Computed values

According to DFT (PBEsol), Co_i^0 in InCoTiSe3 (space group P21/m, monoclinic) (36-atom cell, from the pure elements) has a formation energy of 0.6 eV.

According to SOGGA, BaSrLa2N2Se2 (space group Pc, monoclinic) (remark: doubtful: it includes the strain energy of another functional's geometry) has an energy of mixing from BaLaNSe and SrLaNSe in the Pca21 structure of 11.99 meV/atom.